First-principles data

Within DFT (PBEsol), A15 Nb3Al (Pm-3n) is found to have an average volume per atom of 17.0 Å3/atom. Within PET-OMat-S (machine-learned potential), CrMoS6 (P4/mmm) (at 4 GPa) is found to have an average volume per atom of 23.2 Å3/atom. Within PET-OMAD-S (machine-learned potential), Si6C5Ge (Cm) (at 8 GPa) is found to have an average volume per atom of 11.3 Å3/atom. scandium niobate (ScNbO<sub>4</sub>) (P-4m2) was studied in DFT (r2SCAN), where its average volume per atom equals 10.6 Å3/atom. Within DFT (PBE), Ca<sub>2</sub>Fe<sub>7</sub>P<sub>4</sub> (Pmn2<sub>1</sub>) is found to have an average volume per atom of 13.9 Å3/atom. BePr3PSe4 (P-43m) (at 2 GPa) was studied in DFT (PBEsol), where its average volume per atom equals 25.6 Å3/atom. MgO<sub>2</sub>Sn (P4mm) was studied in optB88-vdW, where its average volume per atom equals 17.9 Å3/atom. Within PET-OMAD-S+D3(BJ) (machine-learned potential), In<sub>2</sub>N<sub>5</sub>Sc<sub>3</sub> (R-3m) (-1% uniaxial strain along [0001]) is found to have an average volume per atom of 11.4 Å3/atom. Within DFT (PBE), HfO<sub>8</sub>Zr<sub>3</sub> (P-4m2) is found to have an average volume per atom of 11.4 Å3/atom. Pb<sub>5</sub>SeTe<sub>4</sub> (R-3m) (-4.5% uniaxial strain along [11-20]) was studied in GFN1-xTB (tight binding), where its average volume per atom equals 28.9 Å3/atom. CoTi (Pm-3m) was studied in RPBE, where its average volume per atom equals 13.7 Å3/atom. PbRuSb<sub>2</sub> (R3m) (at 4 GPa) was studied in DFT (PBEsol), where its average volume per atom equals 23.7 Å3/atom.